Calculated properties

HgSnBi<sub>2</sub> (I-42d, #122)
functional: r2SCAN
volume: 38.6 Å³/atom

Rb<sub>2</sub>AgRuF<sub>6</sub> (Fm-3m, #225)
functional: PBEsol
energy of formation: -1.95 eV/atom

ZnAs2Te (R3m), +0.5% biaxial strain in the (0001) plane
functional: PET-MAD-S 1.6+D3(BJ) (machine-learned potential)
volume: 25.3 Å³/atom

LuOF (R-3m, #166)
functional: HSE06
calculated smallest direct gap: 6.957 eV
shear modulus (Hill average): 69.76 GPa
Young's modulus (Hill average): 181.3 GPa
elastic constant C11: 253.3 GPa
elastic constant C12: 109.5 GPa
elastic constant C13: 106.8 GPa

LiBaSrO6At (F-43m)
functional: PET-MAD-S 1.6 (machine-learned potential)
longitudinal speed of sound in a polycrystal: 5.145 km/s
transverse speed of sound in a polycrystal: 3.136 km/s
elastic Debye temperature: 429.9 K

Li2TaO3 (C2/m), C2/m order
functional: PBEsol
energy of formation: -2.45 eV/atom

C<sub>6</sub>H<sub>8</sub>N<sub>2</sub>O<sub>2</sub>Te (P2<sub>1</sub>/c, #14)
functional: rVV10
lowest optical phonon at the zone centre (negative if imaginary): 24.08 cm⁻¹

In<sub>3</sub>B<sub>2</sub>As<sub>5</sub> (Imm2, #44), +3% equibiaxial strain in (100)
functional: r2SCAN
lattice constant a: 3.811 Å
lattice constant b: 19.98 Å
lattice constant c: 5.947 Å
density: 5.433 g/cm³
mean distance to the nearest neighbour: 2.308 Å
shortest distance from As to its first shell of neighbours: 2.135 Å

CoFe<sub>3</sub>N<sub>4</sub> (Fmm2, #42)
functional: MS1
density of states within about 0.4 eV of the Fermi level: 0.394 states/eV per atom

Ca<sub>2</sub>AgBiTe<sub>4</sub> (P2/m, #10)
functional: PBEsol
volume: 30.1 Å³/atom

Fe<sub>2</sub>PtPd<sub>4</sub>Ni<sub>5</sub> (Pm, #6), +2.25% equibiaxial strain in (001)
functional: LDA (VWN)
density of states within about 0.4 eV of the Fermi level: 1.127 states/eV per atom
spin polarisation near the Fermi level: -45.81 %
largest spin moment on one atom: 3.008 μB

Cr<sub>2</sub>FeN (P6<sub>3</sub>/mmc, #194)
functional: LDA
elastic constant C33: 609.1 GPa
elastic constant C44: 113.3 GPa
Poisson's ratio (Hill average): 0.303
longitudinal speed of sound in a polycrystal: 8.115 km/s
transverse speed of sound in a polycrystal: 4.314 km/s
elastic Debye temperature: 685.2 K

PbI<sub>2</sub>, isolated sheet, in-plane strain: -1%, biaxial
functional: HSE06@PBE
calculated smallest direct gap: 3.585 eV

CsPdO<sub>6</sub>Br (P312, #149)
functional: PBEsol
remark: without LO-TO splitting
top optical phonon: 647 cm-1

Rb<sub>2</sub>SiAsP (Ima2, #46), fixed K<sub>2</sub>SiAsP cell
functional: PBEsol
calculated band gap: 1.05 eV

C<sub>2</sub>H<sub>6</sub>I<sub>5</sub>SeTa (Cmc2<sub>1</sub>, #36)
functional: PET-OMat-S+D3(BJ) (machine-learned potential)
energy of formation: -0.42 eV/atom